Computed values

| Crystal | Case | Functional | Remark | Shortest bond from adsorbate Al to surface Ir [Å] | Shortest bond from adsorbate H to surface Ir [Å] | Al-N bond length within the adsorbate [Å] | Longest C-N bond length within the adsorbate [Å] | Longest Al-H bond length within the adsorbate [Å] |
|---|---|---|---|---|---|---|---|---|
| AlH3(N(CH3)3) adsorbed on Ir(111) precovered with 3.1 acac per nm² | 1.61 nm² cell, acac: acetylacetonate | rev-vdW-DF2 | a bond is so stretched that an adsorbate may be little more than its pieces; the layer rearranges into a higher form than its reference, and a lower one may exist; an adsorbed state may be short-lived; it may split as it lands; the layer has a lower arrangement that the search missed; the search may have missed a lower arrangement of the layer | 2.46 | 1.63 | 2.08 | 1.49 | 1.94 |